Calculated properties

* amorphous InGaZnO4, O atom (bonded to 1 In, 1 Ga and 2 Zn at 1.90 to 2.21 Å), defect-free, melt-quenched sample 7: r²SCAN with semicore states (remark: such values missed their lab check; a learned potential made the glass) ¹⁷O QCC (C_Q) 1.74 MHz